DFT (PBE) predicts that CoCuHg₄ (space group P6₂22, no. 180) has an E_f of 0.23 eV per atom.

MS2 predicts that Cr₂CO (space group P6̄m2, no. 187) (remark: doubtful: it includes the strain energy of another functional's geometry) has an E_f of -0.50 eV per atom.

DFT (PBEsol) predicts that Ti₃Nb₂Cu₅ (space group P3m1, no. 156) has an E_f of 0.15 eV per atom.

DFT (PBEsol) predicts that GeSiC₂ (space group P3m1, no. 156) has an E_f of 0.06 eV per atom.

DFT-LDA predicts that Al₆PAs₅ (space group P3m1, no. 156) has an E_f of -0.49 eV per atom.

DFT-LDA gives Zn₂Ga₂S₅ (space group P3̄m1, no. 164) an E_f of -0.66 eV per atom.

DFT (PBEsol) predicts that CdZnCl4 (space group I-4) has an E_f of -1.12 eV per atom.

DFT (PBEsol) predicts that AgCu₂Cl₃ (space group I4̄m2, no. 119) has an E_f of -0.41 eV per atom.

DFT-LDA gives Al₄In₄Sb₅As₃ (space group P3m1, no. 156) an E_f of -0.16 eV per atom.

PET-OMAD-S (machine-learned potential) predicts that InAlTe₃ (space group P6₃/mmc, no. 194) has an E_f of -0.17 eV per atom.

DFT (r2SCAN) predicts that Co₄HfZrV₄ (space group Cmmm, no. 65) (remark: doubtful: it includes the strain energy of another functional's geometry) has an E_f of 0.14 eV per atom.

DFT (PBEsol) predicts that SrCaNbTiO₆ (space group F4̄3m, no. 216) (remark: doubtful: it includes the strain energy of another functional's geometry) has an E_f of -3.04 eV per atom.